## AuPSr2 (R3m), on the lattice of Ba2AuP
N12 results
remark: doubtful
mh* (harmonic average over directions): 1.709 m₀

## Pb4S5Zn (I4)
WC results
remark: doubtful
mh* (harmonic average over directions): 0.467 m₀

## SiTe2 (P2_1/c)
TPSS results
mh* (harmonic average over directions): 0.423 m₀

## C13H6F3I2N (P2_12_12_1), at 4 GPa
rVV10 results
remark: doubtful: the cell isn't fully relaxed
mh* (harmonic average over directions): 1.280 m₀